Within PBE, neutral silicon on the carbon site (Si_C) (next to 4 V) in VSiC2 (P3m1) (32-atom cell, from the pure elements) is found to have an energy of formation of 2.37 eV. Within LDA, neutral palladium on the selenium site (Pd_Se) in PdTeSe (P3m1) (27-atom cell, from the pure elements) (remark: doubtful) is found to have an energy of formation of 0.50 eV. Neutral selenium on the tungsten site (Se_W) in WMoSe4 (P-6m2) (24-atom cell, from the pure elements) was studied in vdW-DF-C09 (remark: doubtful: it includes the strain energy of another functional's geometry), where its energy of formation equals 5.03 eV. Within PBEsol, a neutral S vacancy in galena (PbS) (Fm-3m) (32-atom cell, S-rich) is found to have an energy of formation of 2.09 eV. A neutral missing tellurium atom (v_Te) in CdTe (32-atom cell, Cd-rich) was studied in PBE, where its energy of formation equals 1.55 eV. A neutral missing barium atom (v_Ba) (site 1 of 2) in Ba2SrTi3O9 (Amm2) (30-atom cell, from the pure elements) was studied in PET-OMat-S (machine-learned potential), where its energy of formation equals 8.36 eV. A neutral Hf vacancy (site 2 of 2) in Hf3ZrO8 (I-42m) (24-atom cell, from the pure elements) was studied in r2SCAN (remark: doubtful: it includes the strain energy of another functional's geometry), where its energy of formation equals 18.79 eV. A neutral Ta interstitial in Ta3NbN4O4 (Cm) (36-atom cell, from the pure elements) was studied in r2SCAN+D3(BJ)-ATM (remark: doubtful: it includes the strain energy of another functional's geometry), where its energy of formation equals 1.57 eV. Within PBEsol+D3, the neutral oxygen self-interstitial (O_i) in LiBO2 (I-42d) (32-atom cell, from the pure elements) (remark: doubtful: it includes the strain energy of another functional's geometry) is found to have an energy of formation of 2.58 eV. Neutral aluminum on the indium site (Al_In) in InGa2AlO6 (R3) (40-atom cell, from the pure elements) was studied in PBEsol, where its energy of formation equals -3.37 eV. The neutral zirconium self-interstitial (Zr_i) in zincblende ZrC (F-43m) (32-atom cell, C-rich) was studied in SevenNet-l3i5 (machine-learned potential), where its energy of formation equals 3.44 eV. A neutral missing aluminum atom (v_Al) (site 1 of 2) in InGa3Al2Sb6 (P3m1) (36-atom cell, from the pure elements) was studied in PBE (remark: doubtful: it includes the strain energy of another functional's geometry), where its energy of formation equals 1.81 eV. Neutral antimony on the aluminum site (Sb_Al) in In2AlGaAs3Sb (Pm) (32-atom cell, from the pure elements) was studied in PET-MAD-S 1.6+D3(BJ) (machine-learned potential), where its energy of formation equals 2.44 eV. Within r2SCAN, a neutral missing nitrogen atom (v_N) (site 4 of 4) in α-Si3N4 (P31c) (28-atom cell, Si-rich) (remark: doubtful: it includes the strain energy of another functional's geometry) is found to have an energy of formation of 4.22 eV. A neutral S vacancy (site 3 of 3) in NbWS3Se (P3m1) (24-atom cell, from the pure elements) was studied in PET-OMAD-S (machine-learned potential) (remark: doubtful: it includes the strain energy of another functional's geometry), where its energy of formation equals 3.76 eV. Within PBEsol+D3(BJ), a neutral missing oxygen atom (v_O) (site 1 of 6) in In2GaAlO6 (Cm) (30-atom cell, from the pure elements) (remark: doubtful: it includes the strain energy of another functional's geometry) is found to have an energy of formation of 3.81 eV. A neutral missing germanium atom (v_Ge) (site 1 of 2) in Ge3Si7 (Imm2) (30-atom cell, Si-rich) was studied in PBE+rVV10L (remark: doubtful: it includes the strain energy of another functional's geometry), where its energy of formation equals 3.25 eV. Within PBE, neutral silicon on the tin site (Si_Sn) in SnSiO4 (C2221) (24-atom cell, from the pure elements) is found to have an energy of formation of -4.47 eV. A neutral missing selenium atom (v_Se) in Pb3S2Se (Immm) (30-atom cell, from the pure elements) was studied in PBEsol (remark: doubtful), where its energy of formation equals 1.78 eV. Within r2SCAN+D4, the neutral selenium self-interstitial (Se_i) in gray Se (27-atom cell, from the pure elements) (remark: doubtful: it includes the strain energy of another functional's geometry) is found to have an energy of formation of 1.29 eV. Neutral silicon on the titanium site (Si_Ti) in TiSi (Cmmm) (32-atom cell, Si-rich) was studied in r2SCAN, where its energy of formation equals 0.49 eV. Neutral tin on the silicon site (Sn_Si) (site 4 of 5) in SnSi5C6 (P3m1) (48-atom cell, from the pure elements) was studied in PBE+D3 (remark: doubtful: it includes the strain energy of another functional's geometry), where its energy of formation equals 2.62 eV. Within PET-OMAD-S (machine-learned potential), a neutral missing indium atom (v_In) in TaInSe2 (P3m1) (36-atom cell, from the pure elements) is found to have an energy of formation of 0.83 eV. The neutral silver self-interstitial (Ag_i) in AgP2 (P21/c) (24-atom cell, P-rich) was studied in PBE+D3(BJ) (remark: doubtful: it includes the strain energy of another functional's geometry), where its energy of formation equals 1.86 eV.